[RPBE//rev-vdW-DF2] CH3CCHC(ads) on Rh(100) (remark: the same calculation in rev-vdW-DF2 missed its lab check): formation energy relative to CH4(g) and H2(g) = 4.80 eV
[r²SCAN] amorphous indium zinc oxide (5:1 In:Zn) with one O replaced by N, at an O site originally bonded to In at 2.04 Å, In at 2.07 Å, In at 2.11 Å, Fermi level at the conduction band minimum, against ½N2 and ½O2 (remark: a learned potential made the glass; not checked against measurements, and a related check on crystals missed; one site in one model; includes a lasting rearrangement of the glass): energy required to form the defect in charge state -1 = 4.90 eV
[RPBE//rev-vdW-DF2] BH2 on acac-precovered Ir(111) (1.9 acac/nm²), 1.61 nm² cell, acac: acetylacetonate (remark: the same calculation in rev-vdW-DF2 missed its lab check on clean surfaces): formation energy relative to BH3(g) and H2(g) = -1.58 eV
[r2SCAN+rVV10//rev-vdW-DF2] SiH3SiH adsorbate on a Ni/Si-terminated NiSi(010) slab (bulk axes b < a < c) (remark: the same calculation in rev-vdW-DF2 missed its lab check): formation energy relative to SiH4(g) and H2(g) = -1.94 eV
[r²SCAN] Zn substituting for Hf near the a-HfO2/a-In3GaZn2O8 interface, 1.7 Å into the amorphous HfO2 from interface 2, at a site bonded to 6 O, Fermi level at the VBM of amorphous In3GaZn2O8, against hcp Zn and hcp Hf (remark: one site in one model; not checked against measurements): formation energy of the +1 charge state = 9.01 eV, formation energy of the 0 charge state = 9.19 eV, formation energy of the -1 charge state = 10.07 eV
[HISS] H_i near the o-HfO2(100)/a-SiO2 interface, 1.8 Å into the amorphous SiO2 from interface 1, bonded to 1 O at charge +1, bonded to 1 Si at charge -1, Fermi level at the VBM of orthorhombic HfO2, against H2 molecules (remark: one site in one model; the H stays a proton, with its electrons on the stack's own atoms; not checked against measurements): formation energy of the 0 charge state = 1.78 eV
[HSE] interstitial H near the interface of nitrided SiO2 on Si(110), 0.5 Å into the amorphous SiO2 from interface 1, bonded to 1 N at charge +1, bonded to 1 Si at charge -1, Fermi level at the VBM of Si, against H2 molecules (remark: one site in one model; not checked against measurements): formation energy of the +1 charge state = -0.40 eV, formation energy of the -1 charge state = 2.21 eV
[RPBE//rev-vdW-DF2] adsorbed H atom on the Si-terminated Mo3Si(110) surface precovered with 3.7 N(CH3)2/nm², 1.35 nm² cell (remark: the same calculation in rev-vdW-DF2 missed its lab check on clean surfaces; the search may have missed a lower arrangement of the layer): H2(g)-referenced formation energy = 0.06 eV, ΔΔE_ads vs. clean surface (positive = weaker binding) = 0.00 eV
[r²SCAN] Si vacancy near the interface of nitridated SiO2 with the polar faces of 4H-SiC, 5.8 Å into the 4H-SiC from interface 1, the Si face, (0001), of 4H-SiC against nitrided SiO2, at a site bonded to 4 C, Fermi level at the VBM of 4H-SiC, against Si (remark: one site in one model; not checked against measurements): formation energy of the -1 charge state = 8.21 eV, formation energy of the -2 charge state = 10.17 eV, formation energy of the -3 charge state = 12.90 eV
[HISS] Si vacancy near the interface of nitrided SiO2 on Si0.75Ge0.25(110) strained to Si, 2.7 Å into the Si0.75Ge0.25 from interface 1, at a site bonded to 2 Ge + 2 Si, Fermi level at the VBM of Si0.75Ge0.25, against Si (remark: one site in one model; a nearby site is lower; a lower state of another sort isn't counted; includes a wider rearrangement of the stack; its rebonding leaves an atom further out short of a bond; not converged with the cell's size; not checked against measurements): formation energy of the +2 charge state = 3.11 eV, formation energy of the +1 charge state = 2.90 eV
[HSE] interstitial H near the interface of GeO2 on Ge(001), 0.1 Å into the Ge from interface 2, bonded to 1 O at charge +1, bonded to 1 O at charge -1, Fermi level at the VBM of Ge, against H2 molecules (remark: one site in one model; not checked against measurements): formation energy of the +1 charge state = -0.07 eV
[HISS] an O vacancy near the interface of amorphous HfO2 on amorphous Al2O3, 3.0 Å into the amorphous Al2O3 from interface 1, at a site bonded to 3 Al, Fermi level at the VBM of amorphous HfO2, against O2 molecules (remark: one site in one model; not converged with the cell's size; not checked against measurements): formation energy of the +1 charge state = 2.03 eV
[optB88-vdW//rev-vdW-DF2] CHCCHCHCHC(ads) on TiN(100) with N/Ti termination (remark: the same calculation in rev-vdW-DF2 missed its lab check): formation energy relative to CH4(g) and H2(g) = 9.03 eV
[HSE] Ga on Al's site near the interface of Al2O3 on Al0.25Ga0.75N(0001), 1.7 Å into the amorphous Al2O3 from interface 1, the Ga face, (0001), of Al0.25Ga0.75N against Al2O3, at a site bonded to 5 O, Fermi level at the VBM of Al0.25Ga0.75N, against α-Ga and fcc Al (remark: one site in one model; a hybrid's energy for a metal is a doubtful reference; not checked against measurements): formation energy of the 0 charge state = 2.67 eV, formation energy of the -1 charge state = 7.38 eV, formation energy of the -2 charge state = 11.02 eV
[HSE] interstitial H near the interface of Al2O3 on In-terminated InP(001), 0.3 Å into the InP from interface 2, the lower cation-terminated (001) face of InP against Al2O3, bonded to 1 O at charge +1, bonded to 1 O at charge -1, Fermi level at the VBM of InP, against H2 molecules (remark: one site in one model; includes a wider rearrangement of the stack; the H stays a proton, with its electrons on the stack's own atoms; not checked against measurements): formation energy of the 0 charge state = 0.08 eV
[HSE] amorphous indium zinc oxide (1:1 In:Zn) with one O replaced by F, at an O site originally bonded to Zn at 1.97 Å, In at 2.17 Å, In at 2.17 Å, In at 2.22 Å, Fermi level at the conduction band minimum, against ½F2 and ½O2 (remark: a learned potential made the glass; not checked against measurements; one site in one model): energy required to form the defect in charge state +1 = -1.99 eV
[r²SCAN] a Si vacancy near the interface of Si2N2O on Si(001), 9.0 Å into the Si from interface 2, at a site bonded to 4 Si, Fermi level at the VBM of Si, against Si (remark: one site in one model; a nearby site is lower; a lower state of another sort isn't counted; not checked against measurements): formation energy of the +1 charge state = 3.91 eV
[rev-vdW-DF2] MoO(acac)2(OH) adsorbed on Mo(111), acac: acetylacetonate (remark: this method missed its lab check; close to its periodic image, so may depend on the cell's size): ΔE_form (ref. Mo(s), CH4(g), H2O(g), H2(g)) = 2.36 eV
[HISS] gallium vacancy in the vicinity of the interface between a pseudomorphic In0.5Ga0.5As layer and InP(001), 8.1 Å into the In0.5Ga0.5As from interface 1, at a site bonded to 4 As, Fermi level at the VBM of In0.5Ga0.5As, against α-Ga (remark: one site in one model; a broken-symmetry spin state; a hybrid's energy for a metal is a doubtful reference; not checked against measurements): formation energy of the -1 charge state = 4.73 eV
[optB88-vdW//rev-vdW-DF2] AlF2 adsorbed on Al-terminated Al3Ta(110) precovered with 8.6 C per nm², 1.4 nm² cell (remark: the same calculation in rev-vdW-DF2 missed its lab check on clean surfaces; the surface itself rearranges; the layer rearranges into a lower form than its reference; the layer has a lower arrangement that the search missed; may include a further rebuilding of the surface): formation energy referenced to solid Al and gas-phase HF and H2 = -4.81 eV
[HISS] V_Ge near the interface of HfO2-capped SiO2 on Si0.75Ge0.25(001) strained to Si, 7.3 Å into the Si0.75Ge0.25 from interface 4, the lower (001) face of Si0.75Ge0.25 against SiO2, at a site bonded to 1 Ge + 3 Si, Fermi level at the VBM of Si0.75Ge0.25, against Ge (remark: one site in one model; the defect moves or rebonds away from this site; not converged with the cell's size; not checked against measurements): formation energy of the -1 charge state = 4.52 eV, formation energy of the -2 charge state = 5.43 eV
[optB88-vdW//rev-vdW-DF2] CHCNH adsorbed on η2-CuAl(001) terminated by Al and Cu (axes b < c < a) (remark: the same calculation in rev-vdW-DF2 missed its lab check): E_form (ref. CH4(g), NH3(g), H2(g)) = 2.60 eV
[HISS] H_i near the h-BN/1L-WSe2 interface, 0.5 Å into the monolayer WSe2 from interface 2, bonded to 1 N at charge +1, bonded to 1 B at charge -1, Fermi level at the VBM of monolayer WSe2, against H2 molecules (remark: one site in one model; includes a wider rearrangement of the stack; not converged with the cell's size; not checked against measurements): formation energy of the +1 charge state = 0.34 eV
[RPBE//rev-vdW-DF2] O* on Si-terminated tetragonal WSi2(112) pre-covered with 12.9 O nm⁻², 1.24 nm² cell (remark: the same calculation in rev-vdW-DF2 missed its lab check on clean surfaces; the surface itself rearranges; the layer rearranges into a higher form than its reference, and a lower one may exist; may include a further rebuilding of the surface): formation energy relative to H2O(g) and H2(g) = -0.60 eV, ΔΔE_ads vs. clean surface (positive = weaker binding) = -0.05 eV